Computed values

Compound & Case & Functional & Remark & Result \\
\hline
amorphous SiO₂ with a methylated surface, used as a model of SiOCH, having 2.8 Si-CH₃ and 1.4 OH per square nanometer & tricarbonyl(trimethylenemethane)ruthenium adsorbed on a full inhibitor layer of (dimethylamino)trimethylsilane (bound by SiMe3(NMe2) + H* → SiC3H9* + C2H7N; 0.7 per nm²), cell footprint 1.45 nm², gas pressure set to 10 Pa & transition-state theory on HSE06-D3(BJ)//r²SCAN+rVV10 & not checked against measurements; one patch of a glass that a learned potential made; the slab may have a lower form; with estimated vibrations & log10 θeq of the intact molecule at 250 °C, neglecting reactions -8.5 \\
low-density non-crystalline InGaZnO₄ (mass density 5.24 g/cm³) & O atom (bonded to 1 In, 1 Ga and 1 Zn at 1.86 to 2.21 Å), quenched sample no. 5, free of defects & HSE06 on r²SCAN geometries & such values missed their lab check; a learned potential made the glass & ¹⁷O NMR quadrupolar coupling parameter C_Q 5.52 MHz \\